Calculated properties

crystal; symmetry; case; functional; result
Hg8Se12VZn3; No. 1; -; r2SCAN+rVV10; volume per atom 26.8 Å³ per atom
Cu6InZn; No. 25; -; r2SCAN meta-GGA; E_form -0.03 eV per atom
Mg4SSe3; No. 160; P_{Se} center; the study of a defect in HSE06 (with r2SCAN+rVV10's lattice and size correction); "HSE06 donor ionization energy 2.87 eV; HSE06 acceptor ionisation energy of the defect, measured from the top of the valence band 1.45 eV; HSE06 trap depth of the deepest defect level, relative to the nearest band edge 1.45 eV"
ilmenite-type zinc metastannate; -; -; derived from HSE06, and from the study of self-trapping (r2SCAN, with the carrier's self-interaction removed), with any spin-orbit correction; calculated E_g (incl. any SOC shift) − STH level depth 2.27 eV
RbCu2I3; Pnma; -; r2SCAN+rVV10; E_form -0.69 eV per atom
lanthanum lutetium oxide; No. 62; site: Lu; r2SCAN+U ΔSCF, scaled to measurement; estimated lowest 4f→5d absorption energy of Ce³⁺ 2.46 eV
Be2Se3Zn; No. 43; -; HSE06 hybrid DFT; calculated band gap E_g 3.51 eV
Al6CoGe2; No. 189; -; r2SCAN meta-GGA; volume per atom 15.8 Å³ per atom
CsCu3O2; No. 164; -; r2SCAN+rVV10; E_form -0.81 eV per atom
C3Ta2V2; No. 166; -; r2SCAN meta-GGA; E_form -0.62 eV per atom
CuGa3Zr2(2 0 -1) surface; No. 8; -; r2SCAN+rVV10; surface energy 1.88 J m-2
ScFeAl; Amm2; -; r2SCAN meta-GGA; volume per atom 16.2 Å³ per atom
W24Mo7Si; Fm-3m; (331) surface; r2SCAN meta-GGA; surface energy 3.52 J m-2
smithsonite (zinc carbonate); -; -; r2SCAN+rVV10; calculated band gap E_g 4.40 eV
La2TiO5; Pnma; -; HSE06 hybrid DFT; calculated E_g (direct) 5.26 eV
Fe7InN2; No. 225; -; r2SCAN meta-GGA; "ρ 7.78 g/cm3; signed distance to the hull of all other phases (positive above) 80 meV atom⁻¹; cohesive energy E_c 4.46 eV per atom; D(E_F) 0.68 per eV per atom"